Calculated properties

ordered Mg0.5Cd0.25Hg0.25I2 (Pm, #6) / PBE0 (remark: doubtful: it includes the strain energy of another functional's geometry) / energy of mixing from MgHgI4 and MgCdI4 in the P21/m structure: 0.003 meV/atom